Computed values

* Ru2BeSi [Fm-3m, no. 225]: PBEsol with the coupling to phonons Sommerfeld coefficient 8.59 mJ/(mol K²)
* Lu3Al [Pm-3m, no. 221]: PBEsol with the coupling to phonons Sommerfeld coefficient 10.06 mJ/(mol K²)